Calculations on a (110)-oriented Na₂KP surface [Fm-3m] (film 7.6 angstroms in thickness) with vdW-DF-cx yield an EA of 3.01 eV. Calculations on the (110) surface of InGa2As3 [C2221] (16.5 Å film) with HISS yield an EA of 3.54 eV. With HSE, we obtain for the (100) surface of Na2PtS2 [Cmc21] (5.3 Å film) (remark: doubtful: the k-mesh, or the interpolation on it, may be too coarse) an EA of 4.43 eV. With rev-vdW-DF2, we obtain for a two-dimensional crystal of PtSnSe₄ [C2/m] (3L) an EA of 5.16 eV. Calculations on a (110)-oriented slab of La₂Ti₂O₇ (lanthanum dititanate) (thickness: approx. 12 Å, indexing: ordered cell, substitution: Se for outermost O) with GGA-PBEsol yield an EA of 3.51 eV. Calculations on a (11-20)-oriented AuBa₂P surface [R3m] (film 4.6 angstroms in thickness) with HSE yield an EA of 1.64 eV. Calculations on a (010)-oriented GdSeO₃Cl surface [Pnma] (film 3.5 angstroms in thickness) with GGA-PBEsol yield an EA of 4.19 eV. With r²SCAN, we obtain for the (10-10) surface of KIBr2 [R-3m] (9.1 Å film) an EA of 4.40 eV. Calculations on a (100)-oriented MnY₂AsO₈ surface [I-4m2] (film 7.1 angstroms in thickness) with r2SCAN+rVV10 yield an EA of 4.84 eV. Calculations on a (11-20)-oriented CuCs₅Sb₂ surface [R-3m] (film 9.5 angstroms in thickness) with LDA yield an EA of 1.46 eV. With r²SCAN, we obtain for the (010) surface of RbSbF3Br [P-1] (13.6 Å film) an EA of 1.87 eV. With r2SCAN+D3(BJ)-ATM, we obtain for a (100)-oriented Zn₃Mg₂Se₅ surface [I-4m2] (film 6.1 angstroms in thickness) an EA of 3.53 eV. Calculations on a (100)-oriented HgCd₂SSe₂ surface [Cmc2₁] (film 12.8 angstroms in thickness) with HISS+SOC yield an EA of 4.30 eV. With revTPSS, we obtain for a (010)-oriented Bi₂S₂Se surface [Immm] (film 13.8 angstroms in thickness) an EA of 4.25 eV. With HSE, we obtain for the (010) surface of K2SrCd2O4 [C2/m] (3.7 Å film) an EA of 1.32 eV. With rev-vdW-DF2, we obtain for a two-dimensional crystal of TiHf₃S₂Se₆ [C2] (2L) (remark: doubtful: the cells may differ in a second way, such as a distortion that only some of them made, so their differences needn't come from the stated change) an EA of 5.44 eV. With LDA, we obtain for a (100)-oriented TlAsSe₃ surface [P2₁] (film 19.1 angstroms in thickness) an EA of 4.15 eV. Calculations on the (100) facet of KMnCl₃ (potassium manganese trichloride) [P4/mbm] (film 10.3 angstroms in thickness) with HSE03 (remark: not the ground state) yield an EA of 2.81 eV. Calculations on the (11-20) surface of In4GaAs5 [R3m] (4.2 Å film) with r²SCAN yield an EA of 3.51 eV. Calculations on a (11-20)-oriented Sn₄MgTe₅ surface [R-3m] (film 6.6 angstroms in thickness) with HSE yield an EA of 4.43 eV. With r2SCAN+rVV10, we obtain for a (100)-oriented AlNi₂Hf₂Sb surface [I-42d] (film 10.5 angstroms in thickness) an EA of 4.13 eV. Calculations on a (110)-oriented AgLa₃O₆ surface [P2/m] (film 9.5 angstroms in thickness) with HSE yield an EA of 3.79 eV. Calculations on a (010)-oriented NbCuO₃ surface [P-1] (film 18.0 angstroms in thickness) with r2SCAN+D3(BJ)-ATM yield an EA of 4.18 eV. With PBEsol+D3(BJ), we obtain for a two-dimensional crystal of TlCaTeI (remark: doubtful) an EA of 3.62 eV.